First-principles data

With DFT-r2SCAN, we obtain for the 193Ir nuclear gamma resonance (NGR) spectrum of Ca$_{2}$IrIn$_{8}$ (P4/mmm) a chemical isomer shift of Ir relative to iridium metal of -0.62 mm/s.